Computed values

compound	symmetry	system	method	remark	work function [eV]	experimental value
lithium-intercalated graphite (LiC6)	-	(10-10) surface, 14.9 Å film	LDA	-	5.7	-
TiSi	P6_3/mmc, no. 194	(10-10) surface, 11.8 Å film	WC	-	4.3	-
WMoSe4	-	P substituting for Se (next to 2 Mo and 1 W) in a sheet, 1 in 24	r²SCAN	doubtful	5.5	-
SrCu2O3	Cmmm, no. 65	(100) surface, 5.9 Å film	r²SCAN	-	4.0	-
Ge2Sb2Se5	-	neutral vacant Se site (next to 3 Ge and 3 Sb) in a sheet, 36-atom cell	GGA-PBEsol	doubtful	4.4	-
CsCl-type HfCo	-	(110) surface, 8.8 Å film	rev-vdW-DF2	not the ground state	4.2	-
zinc-blende NbN	F-43m, no. 216	(110) surface, 10.1 Å film	r²SCAN	-	4.2	NbN (phase not stated): work function = 3.92 eV
LaMnRuSi2	I-4m2	(100) surface, 8.1 Å film	WC	-	3.6	-
FeTi2S4	C2/m, no. 12	(001) surface, 15.2 Å film	AM05	doubtful	4.9	-
Sn2SiC	R3m, no. 160	(11-20) surface, 7.7 Å film	GGA-PBE	-	4.3	-
InCu3O2	R-3m, no. 166	(0001) surface, 9.7 Å film	BLYP	doubtful	4.3	-
Ta3NbS8	-	sheet	GGA-PBEsol	-	6.0	-